Computed values

According to PBEsol (partly with r²SCAN force constants) + T-matrix and Boltzmann transport, substitutional Sr (Sr_{C}) in cubic C (space group Fd-3m) (charge +1, 3 unpaired electrons, no free-carrier scattering, 1e20 defects/cm³) (remark: the same calculation in r2SCAN missed its lab check on dopants that give free carriers; leaves out scattering by the defect's spin or reorientation; from a small supercell, whose images affect the defect strongly) has a lattice thermal conductivity suppression (1 − κL/κL,0) at 300 K of 83 % and an increase in thermal resistivity at 300 K of 2.1 m K/kW.
According to HSE06 (partly with r²SCAN force constants) + T-matrix and Boltzmann transport, substitutional Ru on the In site (Ru_{In}) in c-In2O3 (S6-symmetric In site, charge +2, 3 unpaired electrons, no free-carrier scattering, 1e20 defects/cm³) (remark: the same calculation in r2SCAN missed its lab check on dopants that give free carriers; the defect's scattering is probably a little low; leaves out scattering by the defect's spin or reorientation; the change in the bonds probably reaches beyond the atoms calculated) has a lattice thermal conductivity suppression (1 − κL/κL,0) at 300 K of 7.9 % and an increase in thermal resistivity at 300 K of 6.7 m K/kW.
According to HSE06 (partly with r²SCAN force constants) + T-matrix and Boltzmann transport, substitutional Cu on the Ga site (Cu_{Ga}) in wurtzite GaN (neutral, 2 unpaired electrons, 1e20 defects/cm³, averaged over directions) (remark: the same calculation in r2SCAN missed its lab check; leaves out scattering by the defect's spin or reorientation; rough, as its electronic state depends on the k-points) has a lattice thermal conductivity suppression (1 − κL/κL,0) at 300 K of 55 % and an increase in thermal resistivity at 300 K of 5.0 m K/kW.
At the r²SCAN + T-matrix and Boltzmann transport level, Be on Sn's site in rutile SnO2 (space group P42/mnm) (charge -2, Be relaxed off the site, no free-carrier scattering, 1e20 defects/cm³, averaged over directions) (remark: this method missed its lab check on dopants that give free carriers; the defect's scattering is probably a little low) shows a lattice thermal conductivity suppression (1 − κL/κL,0) at 300 K of 41 % and an increase in thermal resistivity at 300 K of 15 m K/kW.
According to r²SCAN + T-matrix and Boltzmann transport, interstitial Co in alpha-Al2O3 (space group R-3c) (charge +1, 2 unpaired electrons, no free-carrier scattering, 1e20 defects/cm³, averaged over directions) (remark: this method missed its lab check on dopants that give free carriers; the defect's scattering is probably a little low; leaves out scattering by the defect's spin or reorientation) has a lattice thermal conductivity suppression (1 − κL/κL,0) at 300 K of 24 % and an increase in thermal resistivity at 300 K of 8.0 m K/kW.